Calculated properties

crystal, symmetry, case, functional, remark, result
triclinic K2SnSeTe, P-1, "phosphorus dopant on a selenium site (PSe), 1-in-6 replacement", r²SCAN, "doubtful: the moment doesn't fit the electron count, so bands are partly filled on this k-mesh", calculated widest gap near the Fermi level 0.901 eV; calculated gap between filled and empty levels 0.000 eV
tetragonal MgHfZrZn, P4mm, "(110) surface plane, 8.7 Å slab", PBEsol, -, surface energy 1.56 J/m²
rhombohedral MgPdO3, R-3, -, r²SCAN, -, volume 10.5 Å³ per atom
trigonal Ba3LaSn2O9, P-3m1, -, r²SCAN, -, density of states within about 0.4 eV of the Fermi level 0.690 states/eV per atom
AgCu, R-3m, "Ir substituting for Cu, 1 in 16", vdW-DF, doubtful: it includes the strain energy of another functional's geometry, substitution energy 0.64 eV
tetragonal Rb4SSe, P4/mmm, "(101) surface plane, 9.0 Å slab", HISS, -, electron affinity 0.90 eV
triclinic NiTeO2, P1, "neutral oxygen vacancy (VO) (site 7 of 8), pure-element reservoirs, 32-atom supercell", rMS-RPBEl, doubtful: it includes the strain energy of another functional's geometry, formation energy 1.94 eV
tetragonal Ca2MgNi4Sb3, P-4m2, "manganese dopant on a magnesium site (MnMg), 1-in-4 replacement", PBEsol, -, lattice constant a 4.260 Å; lattice constant c 10.24 Å; mean distance from the doped site to its 4 nearest neighbours 2.405 Å; change in volume per atom -0.838 %
tetragonal MgAg2GeO4, I-4, "(100) surface plane, 7.5 Å slab", PBEsol, -, electron affinity 5.31 eV
MoReS3Te, Pmn21, "sheet, 2 layers", r2SCAN+D3(BJ)-ATM, doubtful, work function 4.44 eV
rhombohedral Ti3Mo2, R-3m, "(0001) surface plane, 18.3 Å slab", rVV10, -, work function 3.94 eV
IrCoPtAl, P4mm, -, HSE06, doubtful: it includes the strain energy of another functional's geometry, formation energy -0.73 eV per atom
hexagonal IrGa2, P-62m, "neutral gallium vacancy (VGa) (13-fold site), calculated in a cell of 27 atoms", r²SCAN, -, density of states within about 0.4 eV of the Fermi level 0.307 states/eV per atom
monoclinic GaAl6NP6, Cm, "mercury dopant on an aluminum site (HgAl) (site 2 of 6), 1-in-18 replacement", LDA, doubtful: it includes the strain energy of another functional's geometry, substitution energy 2.14 eV
tetragonal TaNb3Ru4, P4/mmm, "(110) surface plane, 8.6 Å slab", HSE12s, -, calculated band gap 0.00 eV
orthorhombic MgHfPt2Sb2, Fdd2, "neutral magnesium on the platinum site (MgPt), calculated in a cell of 24 atoms", HSE06, -, calculated gap between filled and empty levels 0.000 eV
Na3SmBr6, R-3, "(11-20) surface, 3.7 Å film", PBEsol, -, surface energy 0.16 J/m²
triclinic P2S7, P-1, "antimony dopant on a sulfur site (SbS) (site 3 of 7), 1-in-28 replacement", PBEsol+D3(BJ), -, net spin moment of the cell 1 μB; largest spin moment on one atom 0.292 μB
Y6CoCu5, Immm, -, MACE-MPA-0 (machine-learned potential), -, lowest optical phonon at the zone centre (negative if imaginary) 43.53 cm⁻¹
tetragonal RhCoP, P4/nmm, "neutral phosphorus on the cobalt site (PCo), pure-element reservoirs, 24-atom supercell", LDA, doubtful: it includes the strain energy of another functional's geometry, formation energy 2.52 eV
tetragonal Ni6SiS2, I4mm, "(100) surface plane, 5.2 Å slab", r²SCAN, -, surface energy 1.51 J/m²
monoclinic Ca3Au2Zn9, C2/m, "neutral gold on the calcium site (AuCa) (next to 2 Au and 14 Zn), calculated in a cell of 28 atoms", HSE06, -, density of states within about 0.4 eV of the Fermi level 0.314 states/eV per atom
Ba2SiTeS3, Cc, -, PET-OMat-S (machine-learned potential), -, volume 31.3 Å³ per atom
MgY4AuZn2, R-3m, "neutral Mg vacancy, 32-atom cell", r²SCAN, -, mean outward shift of the defect site's first shell of neighbours -0.023 Å; largest shift of a host atom 0.126 Å
BaPdSbO6, P312, "neutral Pd interstitial, 27-atom cell", HSE06, -, density of states within about 0.4 eV of the Fermi level 0.099 states/eV per atom
TiPtAu, P4/nmm, "(110) surface, 9.5 Å film", TM, -, work function 4.77 eV
Ti2NiAl, I4/mmm, -, MEAM (force field), without LO-TO splitting, highest zone-center phonon 417 cm⁻¹
Hf4Al3, Cmmm, "neutral Hf vacancy (15-fold site), 28-atom cell", r²SCAN, -, density of states within about 0.4 eV of the Fermi level 0.589 states/eV per atom
W2Pt3Pd, Pmm2, "(110) surface, 6.8 Å film", PBEsol, -, work function 5.27 eV
orthorhombic NiZn6, Cmcm, "cadmium dopant on a zinc site (CdZn) (next to 2 Ni and 7 Zn), 1-in-24 replacement", PBEsol, -, density of states within about 0.4 eV of the Fermi level 0.267 states/eV per atom
rhombohedral SrGe2P2, R-3m, "sulfur dopant on a phosphorus site (SP), 1-in-14 replacement", MS0, -, density of states within about 0.4 eV of the Fermi level 0.185 states/eV per atom
BiTaO4, Cm, "(010) surface, 7.9 Å film", HSE06, -, ionization energy 7.29 eV